Calculated properties

formula & system & functional & remark & binding energy (positive if bound) relative to interstitial H 5.0 Å into the Al0.25Ga0.75N (Fermi level at the VBM of Al0.25Ga0.75N) [eV] & binding energy (positive if bound) relative to interstitial H 5.0 Å into the Al0.25Ga0.75N (Fermi level at mid-gap of Al0.25Ga0.75N) [eV] & binding energy (positive if bound) relative to interstitial H 5.0 Å into the Al0.25Ga0.75N (Fermi level at the CBM of Al0.25Ga0.75N) [eV] \\
\hline
an N dangling bond (backed by two Ga and one Al) with added H near the interface of Al2O3 on Al0.25Ga0.75N(0001) & 1.3 Å into the Al0.25Ga0.75N from interface 2, the N face, (000-1), of Al0.25Ga0.75N against Al2O3 & hybrid DFT (HSE06) & one site in one model; a lower structure may be missing; not checked against measurements & 1.77 & 3.33 & 1.69 \\